DFT results

IGZO (InGaZnO₄) (P2/m), pair made of an indium-site vacancy and tungsten substituting for indium, Ga and Zn ordered in rows, charge +2, spin 1, on the In site with 6 O at a mean 2.19 Å and the In site with 6 O at a mean 2.19 Å, about C2 symmetry, nucleus: W with 6 O at 1.80 to 2.07 Å, part of the defect, 5.2 Å from the atom with the most spin
functional: DFT-HSE06
remark: transition-metal guests' couplings missed their lab check; the PAW potential made test molecules' isotropic parts too large; the isotropic part lacks core polarization; in a test radical the isotropic part was over 25% off the all-electron value
¹⁸³W hyperfine tensor principal value of smallest magnitude: 0.00 MHz
tungsten-183 principal hyperfine parameter (middle by magnitude): -0.02 MHz
¹⁸³W principal hyperfine coupling constant of largest magnitude: 0.03 MHz

amorphous MoO₃ with 4.1 × 10¹⁴ OH/cm² (model of Mo native oxide), reaction O-H* + hexyne → O-(hexyne·H)* (hexyne = 3-hexyne), A = 1.46 nm², P = 10 Pa
functional: transition-state theory on optB88-vdW//r2SCAN+rVV10
remark: r2SCAN+rVV10 missed its lab check on sticking probabilities; a structure isn't fully relaxed; one patch of a glass that a learned potential made
log10 of the reverse rate constant in s⁻¹ at 250 °C: -3.3

CH₃O* → CH₃* + O* on Si/Ti-terminated Ti₅Si₃(0001)
functional: harmonic transition-state theory on optB88-vdW//rev-vdW-DF2
remark: the same calculation in rev-vdW-DF2 missed its lab check on barriers; the program warned about an electronic state
log10 of the forward rate constant in s⁻¹ at 200 °C: 4.6
log10 of the forward rate constant in s⁻¹ at 300 °C: 6.1
log10 of the forward rate constant in s⁻¹ at 400 °C: 7.2

Ti-alloyed polar Pca2₁ Hf₀.₅Zr₀.₅O₂ with Ti on 12.5% of cation sites, (001) film with εxx = εyy = +2% in the film plane, one quasirandom Hf₁₄Zr₁₄Ti₄O₆₄ supercell, monodomain, index 1 for the long axis, index 3 for the polarization direction relative to fluorite
functional: r2SCAN+rVV10
remark: not checked against measurements
stiffness tensor element c11: 109 GPa
stiffness tensor element c22: 332 GPa
stiffness tensor element c33: 333 GPa
stiffness tensor element c23: 87 GPa
stiffness tensor element c13: 10 GPa
stiffness tensor element c12: 6 GPa

amorphous In-Zn oxide (In:Zn = 1:1), O atom (bonded to 2 In and 1 Zn; 3.47 Å from the defect) at an O vacancy holding one H (charge -1; as H on metal; the missing O was bonded to 2 In and 1 Zn; nearest metals In at 1.9 Å, Zn at 2.1 Å, In at 2.2 Å, In at 3.2 Å and Zn at 3.6 Å)
functional: HSE06 on r2SCAN geometries
remark: such values missed their lab check; a learned potential made the glass; the structure isn't a minimum in HSE06; it may ionize in a larger cell; metals trap two of the electrons, and in HSE06 such forms are almost never as stable as charge +1
¹⁷O QCC (C_Q): -4.87 MHz

amorphous WO₃ with 4.1 OH/nm² (model of the native oxide on W), reaction O-H* + Ru(tmm)(CO)3 → O-Ru(CO)3(tmm·H)* (Ru(tmm)(CO)3 = tricarbonyl(trimethylenemethane)ruthenium) at a full inhibitor layer of acetic acid (bound by AcOH + OH* → C2H3O2* + H2O; 3.4 per nm²), 1.46 nm² supercell
functional: HSE06-D3(BJ)//r2SCAN+rVV10
remark: not checked against measurements; one patch of a glass that a learned potential made
ΔE, separated reactants → adsorbed products: 0.47 eV

aqueous cleavage of the Zn-O bond of Zn(OH)(H2O)2-OGa(OH)2(H2O) (a cluster model of an oxide of In, Ga, Zn or Sn, such as IGZO or ITO) by F⁻, 3 additional explicit water molecules, 1 M etchant, pathway in which the metal first binds the incoming group
functional: ωB97M-V/SMD//B3LYP-D4
remark: this method missed its lab check; the metal has fewer neighbors than in many solids, so may react far more easily than its film; the metal may hold too few waters; ωB97M-V's barriers on metals are below measured ones; forms with a further bridge, which can be much lower, were left out
electronic part (gas phase) of the Gibbs activation barrier at 25 °C: 29.3 kJ mol⁻¹
implicit solvation term in ΔG‡ (25 °C): -1.2 kJ mol⁻¹
ΔZPVE term in ΔG‡ (25 °C): -0.7 kJ mol⁻¹
thermal correction to ΔH‡ at 25 °C (ZPE not included): -2.3 kJ mol⁻¹
−TΔS‡ at 25 °C: 4.3 kJ mol⁻¹

gaseous LaF3, name: lanthanum trifluoride
functional: ωB97M-V without VV10//ωB97X-D3(BJ)
dipole moment μ: 3.27 D

atomic N on the Si-terminated tetragonal MoSi2(112) surface, 1.2 × 10¹⁴ N atoms/cm², lowest-energy position
functional: RPBE on rescaled rev-vdW-DF2 geometries
remark: the same calculation in rev-vdW-DF2 missed its lab check on pure metals
adsorption energy of N relative to gas-phase NH₃ − 3/2 H₂ (negative = exothermic): 0.28 eV

gas-phase reaction BH2N(C(CH3)(NCH3))(CH3) → CH3NC(CH3)NCH2 + BH3
functional: r2SCAN+rVV10//PBE0-D3(BJ)
remark: not checked against measurements
molar reaction enthalpy at 298 K: 282.0 kJ mol⁻¹

rutile magnesium fluoride (P4₂/mnm), zinc substituting for magnesium, optimal growth conditions for doping, Zn at 0 eV and Mg at -3.72 eV on a chemical-potential scale where the pure elements are 0
functional: r2SCAN with HSE06 band edges
remark: not checked against measurements
formation energy in the 0 charge state with the Fermi level at the valence band maximum: 0.02 eV
formation energy in the -1 charge state with the Fermi level at the valence band maximum: 9.34 eV
formation energy in the -2 charge state with the Fermi level at the valence band maximum: 18.48 eV

iridium (Ir) (Fm-3m), [211] tensile deformation with full transverse and shear relaxation
functional: DFT-r2SCAN
remark: past the first instability in r2SCAN
transverse strain ε⊥ orthogonal to [01-1] and the load under an applied tensile strain of 7.5%: -1.6 %
transverse strain ε⊥ orthogonal to [01-1] and the load under an applied tensile strain of 10%: -2.2 %
transverse strain ε⊥ orthogonal to [01-1] and the load under an applied tensile strain of 12.5%: -2.9 %
transverse strain ε⊥ orthogonal to [01-1] and the load under an applied tensile strain of 15%: -3.7 %
transverse strain ε⊥ orthogonal to [01-1] and the load under an applied tensile strain of 17.5%: -4.6 %